* Sr2PdH4 (space group Pnma), temperature: 600, bands: hse06, doping: 20: Boltzmann transport at a constant relaxation time (r2SCAN's bands fitted to HSE06's, with spin-orbit coupling) CRTA Seebeck coefficient α at an n-type carrier density of 10²⁰ cm⁻³ and 600 K -250 μV K⁻¹, conductivity effective mass at an electron concentration of 10²⁰ cm⁻³ and 600 K 0.81 m_e, Fermi surface complexity factor at 600 K for an electron concentration of 10²⁰ cm⁻³ 2.7, power factor S²σ at optimal electron doping at 600 K for a relaxation time of 10 fs 26.4 μW/(cm K²), (S²σ)_max for electron doping along the highest-PF axis (CRTA, τ = 10 fs, T = 600 K) 40.6 μW/(cm K²), thermoelectric power factor (PF) anisotropy ratio, best/worst axis, with electron doping optimized for the best axis (T = 600 K) 6.4
* LiBeP (space group P4/nmm), temperature: 600, doping: 20: a constant relaxation time in r2SCAN with spin-orbit coupling CRTA Seebeck coefficient α at an n-type carrier density of 10²⁰ cm⁻³ and 600 K -127 μV K⁻¹, S (p-type, 10²⁰ cm⁻³, 600 K, constant τ) 254 μV K⁻¹